Task: estimate the r2SCAN meta-GGA result for intermetallic MgPd₂Ag₆ in C2/m, no. 12.
Answer: (ρλ)_max (worst transport axis) 12.5 ×10⁻¹⁶ Ω m²

Task: estimate the r2SCAN meta-GGA result for intermetallic Sc₆Ni₂Al in Immm, no. 71.
Answer: formation energy -0.4 eV atom⁻¹

Q: What does r2SCAN meta-GGA give for intermetallic Ca₄In₅Sn₂ in P2/m, no. 10?
A: The ħω_p is 4.41 eV, the Fermi velocity v_F (rms) is 6.34 ×10⁵ m/s, the product of electrical resistivity ρ and carrier mean free path λ is 17.6 ×10⁻¹⁶ Ω m², the minimum plasma frequency is 3.41 eV, the maximum plasma frequency is 5.80 eV and the resistivity–mean free path product along the best axis is 11.2 ×10⁻¹⁶ Ω m².

Q: What does r2SCAN meta-GGA give for AgCdF₆ (silver cadmium fluoride) in P-1, no. 2?
A: The computed band-gap energy is 0.5 eV.

Task: estimate the r2SCAN meta-GGA result for Sr6In5Ga in Cmmm.
Answer: ε_2^inter(0.5 eV) 20, ε_2^inter(0.75 eV) 14, ε_2^inter(1 eV) 13, ε_2^inter(1.25 eV) 19, ε_2^inter(1.5 eV) 17 and ε_2^inter(2 eV) 8.3

Task: estimate the r2SCAN meta-GGA result for SrIn2SnO6 in R3.
Answer: formation energy relative to the convex hull 74 meV atom⁻¹, cohesive energy E_c 4.78 eV atom⁻¹, theoretical density 6.50 g/cm^3 and heat of formation with spin-orbit effects included -2.089 eV atom⁻¹

Q: What does r2SCAN meta-GGA give for intermetallic Pd₄Au₃Pb in I4/mmm, no. 139?
A: The (ρλ)_max (worst transport axis) is 13.7 ×10⁻¹⁶ Ω m².

Q: What does r2SCAN meta-GGA give for CaScAs in P4/nmm?
A: The largest local spin moment inside an integration sphere is 0.34 μB.